- Ga3O4 in Fd-3m, +1.6% uniaxial strain along [001]: r²SCAN volume 11.0 Å³/atom
- ReTe₂ in Pnma, No. 62: PBE+D3(BJ) volume 24.2 Å³/atom